Computed values

cadmium telluride (CdTe), +3% biaxial strain in the (001) plane by Stillinger-Weber (force field) => strain energy per atom 8.562 meV atom⁻¹, mean in-plane stress (negative in compression) 1.290 GPa
graphite (C) in P63/mmc, +1.5% biaxial strain in the (0001) plane, other dimensions held by r2SCAN+rVV10 => strain energy per atom 14.64 meV atom⁻¹, mean in-plane stress (negative in compression) 18.11 GPa
zinc(II) oxide (ZnO) in F-43m, +0.75% biaxial strain in the (001) plane by PET-MAD-S 1.6+D3(BJ) (machine-learned potential) => strain energy per atom 0.431 meV atom⁻¹, mean in-plane stress (negative in compression) 0.705 GPa
HfSiC2 in R3m, -0.5% biaxial strain in the (0001) plane by MACE-MPA-0 (machine-learned potential) => strain energy per atom 0.514 meV atom⁻¹, mean in-plane stress (negative in compression) -1.242 GPa
zinc-blende GaP in F-43m, +1% biaxial strain in the (001) plane, other dimensions held by PET-OMAD-S+D3(BJ) (machine-learned potential) => strain energy per atom 2.227 meV atom⁻¹, mean in-plane stress (negative in compression) 1.790 GPa
Al3P2Sb in I-4m2, +1.6% biaxial strain in the (001) plane, other dimensions held by PBE+D3 => strain energy per atom 5.810 meV atom⁻¹, mean in-plane stress (negative in compression) 2.411 GPa
LiZnP in F-43m, -1% uniaxial strain along [001] by r2SCAN+D3(BJ) => strain energy per atom 0.727 meV atom⁻¹, tension-positive uniaxial stress -1.381 GPa
AlBN2 in P3m1, +1.2% biaxial strain in the (10-10) plane by AM05 => strain energy per atom 4.226 meV atom⁻¹, mean in-plane stress (negative in compression) 6.688 GPa
indium(III) phosphide (InP), +3% uniaxial strain along [001], other dimensions held by CHGNet 0.3.0 (machine-learned potential) => strain energy per atom 4.247 meV atom⁻¹, tension-positive uniaxial stress 1.692 GPa
Al2InP2As in I-4m2, +3% biaxial strain in the (001) plane, other dimensions held by PBEsol => strain energy per atom 20.05 meV atom⁻¹, mean in-plane stress (negative in compression) 4.434 GPa
iridium dioxide (IrO2) in P4_2/mnm, -2.25% biaxial strain in the (100) plane by MACE-MPA-0 (machine-learned potential) => strain energy per atom 8.292 meV atom⁻¹, mean in-plane stress (negative in compression) -5.215 GPa
δ-Ni2Al3, +3% uniaxial strain along [0001], other dimensions held by PW91 (remark: doubtful) => strain energy per atom 10.53 meV atom⁻¹
AlScN2 in P3m1, +0.8% biaxial strain in the (0001) plane by SevenNet-l3i5 (machine-learned potential) => strain energy per atom 1.173 meV atom⁻¹, mean in-plane stress (negative in compression) 1.823 GPa
lithium nitrate (LiNO3) in R-3c, +2.4% biaxial strain in the (0001) plane, other dimensions held by PBEsol => strain energy per atom 3.025 meV atom⁻¹, mean in-plane stress (negative in compression) 2.789 GPa
SiGe in P-6m2, -2.4% biaxial strain in the (10-10) plane by r2SCAN => strain energy per atom 16.88 meV atom⁻¹, mean in-plane stress (negative in compression) -5.340 GPa
cubic BAs in F-43m, +4.5% uniaxial strain along [111] by MACE-MPA-0 (machine-learned potential) => strain energy per atom 22.41 meV atom⁻¹, tension-positive uniaxial stress 11.59 GPa
infinite-layer CuCaO2, -1% biaxial strain in the (100) plane by PET-OMat-S (machine-learned potential) => strain energy per atom 1.569 meV atom⁻¹, mean in-plane stress (negative in compression) -2.182 GPa
GaBAs2 in R3m, -1.5% biaxial strain in the (0001) plane by LAK => strain energy per atom 5.668 meV atom⁻¹, mean in-plane stress (negative in compression) -3.297 GPa
Al2PAs in P-4m2, +1.5% biaxial strain in the (001) plane by PET-MAD-S 1.6 (machine-learned potential) => strain energy per atom 3.380 meV atom⁻¹, mean in-plane stress (negative in compression) 1.640 GPa
CsCl-type AuLu, -1.5% biaxial strain in the (001) plane by CHGNet 0.3.0 (machine-learned potential) => strain energy per atom 1.962 meV atom⁻¹, mean in-plane stress (negative in compression) -0.894 GPa
bcc tantalum metal, -0.5% biaxial strain in the (001) plane by spline MEAM (force field) => strain energy per atom 0.679 meV atom⁻¹, mean in-plane stress (negative in compression) -1.187 GPa
rock-salt barium selenide in Fm-3m, +0.5% biaxial strain in the (001) plane by r2SCAN+D4 => strain energy per atom 0.507 meV atom⁻¹, mean in-plane stress (negative in compression) 0.488 GPa
chalcopyrite-type LiPN2, +1% uniaxial strain along [100] by AM05 => strain energy per atom 0.480 meV atom⁻¹, tension-positive uniaxial stress 1.905 GPa
beta-sodium azide, +1.6% biaxial strain in the (0001) plane by PET-OMAD-S (machine-learned potential) => strain energy per atom 0.873 meV atom⁻¹, mean in-plane stress (negative in compression) 0.602 GPa
wurtzite zinc sulphide, +3% biaxial strain in the (0001) plane by Stillinger-Weber (force field) => strain energy per atom 10.52 meV atom⁻¹, mean in-plane stress (negative in compression) 3.057 GPa
half-Heusler lithium zinc arsenide, -3% biaxial strain in the (001) plane, other dimensions held by PET-OMat-S+D3(BJ) (machine-learned potential) => strain energy per atom 14.13 meV atom⁻¹, mean in-plane stress (negative in compression) -4.966 GPa
NaZnSb in P4/nmm, +2% biaxial strain in the (001) plane, other dimensions held by PBEsol (remark: doubtful) => strain energy per atom 5.095 meV atom⁻¹
zinc-blende CdS in F-43m, +3.6% uniaxial strain along [111], other dimensions held by PET-OMat-S+D3(BJ) (machine-learned potential) => strain energy per atom 9.308 meV atom⁻¹, tension-positive uniaxial stress 3.215 GPa
indium(III) nitride (InN), +1.5% biaxial strain in the (0001) plane by PET-OMAD-S (machine-learned potential) => strain energy per atom 5.101 meV atom⁻¹, mean in-plane stress (negative in compression) 3.502 GPa
GaAlSb2 in P-4m2, +2.4% biaxial strain in the (001) plane, other dimensions held by PET-OMAD-S (machine-learned potential) => strain energy per atom 10.74 meV atom⁻¹, mean in-plane stress (negative in compression) 2.424 GPa
B2 ruthenium aluminide in Pm-3m, +1.6% biaxial strain in the (001) plane by optB88-vdW (remark: doubtful) => strain energy per atom 6.278 meV atom⁻¹
Zn2SeTe in P-4m2, -3.6% biaxial strain in the (001) plane by Stillinger-Weber (force field) => strain energy per atom 26.19 meV atom⁻¹, mean in-plane stress (negative in compression) -4.744 GPa